First-principles data

PET-OMat-S (machine-learned potential) run on NiSn (P63/mmc), keeping the PtSn lattice finished: lowest zone-center optical phonon frequency (negative if imaginary) = 84.19 cm-1
PBEsol run on NbRu3Ti2 (P4/mmm), keeping the ZrTi2Ru3 lattice finished: lowest zone-center optical phonon frequency (negative if imaginary) = 99.42 cm-1